Simulation summary

r²SCAN predicts that germanium at the Σ3 (111)[1-10] symmetric tilt grain boundary in fcc rhodium (substitutional solute on the Rh sublattice at the boundary plane, 0.75 nm²/solute) (remark: this method missed its lab check) has an E_seg vs. substitutional solute in bulk Rh (E_seg < 0: segregation favored) of -0.05 eV.